Computed values

monoclinic Cu2MgSiTe3S (Pc) was studied in hybrid DFT (HSE06), where its S–neighbour distance averaged over the 4 closest atoms equals 2.330 Å and its Te–neighbour distance averaged over the 4 closest atoms equals 2.635 Å.
triclinic InLu3S2O4 (P1) was studied in DFT (r2SCAN), where its S–neighbour distance averaged over the 4 closest atoms equals 2.661 Å.
orthorhombic Bi4SO3Te2 (C222) was studied in DFT (r2SCAN), where its S–neighbour distance averaged over the 4 closest atoms equals 2.592 Å.
Hg2TeS (P1) was studied in DFT-PBEsol, where its S–neighbour distance averaged over the 4 closest atoms equals 2.744 Å.
Within DFT (r2SCAN), monoclinic CoBaS2O8 (C2/m) is found to have a S–neighbour distance averaged over the 4 closest atoms of 1.477 Å.
Within hybrid DFT (HSE06), Pb2Cd6Se4Te3S (Fmm2) is found to have a S–neighbour distance averaged over the 4 closest atoms of 2.722 Å.
monoclinic Ga2ZnCu2Se3S2 (Cm) was studied in DFT (r2SCAN), where its S–neighbour distance averaged over the 4 closest atoms equals 2.287 Å and its Se–neighbour distance averaged over the 4 closest atoms equals 2.442 Å.
orthorhombic GaHg2AgSe2S2 (Fmm2) was studied in DFT (r2SCAN), where its S–neighbour distance averaged over the 4 closest atoms equals 2.508 Å.
triclinic Sc8Te5S3Se2 (P1) was studied in DFT (r2SCAN), where its S–neighbour distance averaged over the 4 closest atoms equals 2.654 Å.
Within hybrid DFT (HSE06), Ag2CdGeTeS3 (P1) is found to have a S–neighbour distance averaged over the 4 closest atoms of 2.503 Å.